DFT results

1. Al₀.₆₄Si₀.₂₉La₀.₀₇O₁.₁₅₆N₀.₃₂₆ glass: r2SCAN+U with HSE06's shift (remark: a learned potential made the glass) calculated Tauc gap 5.270 eV, refractive index at 633 nm 1.778
2. amorphous Sb28Se52S20: r2SCAN with HSE06's shift calculated Tauc gap 1.591 eV, refractive index at 1550 nm 2.837
3. amorphous Ge43Sb18Te39: r2SCAN with HSE06's shift (remark: a learned potential made the glass; this method failed a lab check: Tauc gap, between like materials) calculated Tauc gap 0.306 eV
4. 57.3Al₂O₃–29.1SiO₂–13.7La₂O₃ glass (mol%): r2SCAN+U with HSE06's shift (remark: a learned potential made the glass) calculated Tauc gap 6.159 eV, refractive index at 633 nm 1.717
5. Ge₃₄Sb₃₄Se₃₂ glass: r2SCAN with HSE06's shift (remark: a learned potential made the glass; this method failed a lab check: Tauc gap, between like materials) calculated Tauc gap 0.491 eV
6. Sb₂₄Se₃₉S₂₁Te₁₆ glass: r2SCAN with HSE06's shift calculated Tauc gap 1.226 eV, refractive index at 1550 nm 3.144
7. As₁₃Te₆₆Se₂₁ glass: r2SCAN with HSE06's shift calculated Tauc gap 0.897 eV, refractive index at 1550 nm 3.832
8. Sb₂₁S₆₅Te₁₄ glass: r2SCAN with HSE06's shift calculated Tauc gap 1.594 eV, refractive index at 1550 nm 2.640
9. Ge₁₃Se₄₇Te₃₀S₁₀ glass: r2SCAN with HSE06's shift (remark: a learned potential made the glass; this method failed a lab check: Tauc gap, between like materials) calculated Tauc gap 1.055 eV
10. Sb₃₃Ge₂₇Te₄₀ glass: r2SCAN with HSE06's shift (remark: a learned potential made the glass; this method failed a lab check: Tauc gap, between like materials) calculated Tauc gap 0.437 eV
11. amorphous Sb16Se84: r2SCAN with HSE06's shift calculated Tauc gap 1.463 eV, refractive index at 1550 nm 2.820
12. 48.7Al₂O₃–28.3La₂O₃–23SiO₂ glass (mol%): r2SCAN+U with HSE06's shift (remark: a learned potential made the glass) calculated Tauc gap 5.921 eV, refractive index at 633 nm 1.794
13. Sb₅₈Se₄₂ glass: r2SCAN with HSE06's shift (remark: a learned potential made the glass; this method failed a lab check: Tauc gap, between like materials) calculated Tauc gap 0.591 eV
14. As₂₂Te₇₈ glass: r2SCAN with HSE06's shift calculated Tauc gap 0.741 eV, refractive index at 1550 nm 4.238
15. amorphous Al45Si25Ge19La11 oxide: r2SCAN+U with HSE06's shift (remark: a learned potential made the glass) calculated Tauc gap 5.669 eV, refractive index at 633 nm 1.683
16. 64Bi₂O₃–21La₂O₃–15Nb₂O₅ glass (mol%): r2SCAN+U with HSE06's shift (remark: a learned potential made the glass) calculated Tauc gap 3.251 eV, refractive index at 633 nm 2.295